Calculated properties

r2SCAN+rVV10 gives FrRb3S2 (space group P-4m2) a hole effective mass in the ab plane of 3.1 mₑ and a hole effective mass along c of 1.7 mₑ. DFT (r2SCAN) gives Eu2Mg3H10 (space group C2/m) an effective mass of holes in the b direction of 5.9 mₑ, a mh at 4° to [001] of 6.2 mₑ and a hole effective mass at 4° from the normal to the bc plane of 16 mₑ.